1. monoclinic MoNb<sub>2</sub>HfC<sub>4</sub>(010) surface (space group C2/m, monoclinic), slab thickness = 4.7 Å: r2SCAN+SOC D(E) averaged from about 0.2 eV below to about 0.2 eV above E<sub>F</sub> 0.544 states/eV per atom
2. CoPt4Ni4 (space group I4/mmm), (100) surface, 15.8 Å film: r²SCAN surface energy per unit area 2.20 J m⁻²
3. orthorhombic GaZnAuTi (space group Pmmm, orthorhombic): BEEF-vdW D(E) averaged from about 0.4 eV below to about 0.4 eV above E<sub>F</sub> 0.621 states/eV per atom
4. Sn<sub>2</sub>Rh, (101) thin film, approx. thickness 11 Å, Ga instead of the outermost Sn: HSE computed band gap 0.00 eV
5. orthorhombic Ag<sub>2</sub>K<sub>2</sub>GeSe<sub>4</sub> (space group Fddd, orthorhombic): GGA-PBEsol cell volume per atom 26.8 Å³/atom
6. cubic WSTe(001) surface (space group F-43m, cubic), slab thickness = 15.2 Å: GGA-PBEsol computed band gap 0.00 eV
7. RbKNaSb (space group F-43m), (110) surface, 11.5 Å film: WC surface energy per unit area 0.34 J m⁻²
8. tetragonal AlZrHf<sub>2</sub> (space group P4/mmm, tetragonal), neutral Zr monovacancy, relative to the pure elements, supercell of 32 atoms: GGA-PBEsol formation enthalpy 2.40 eV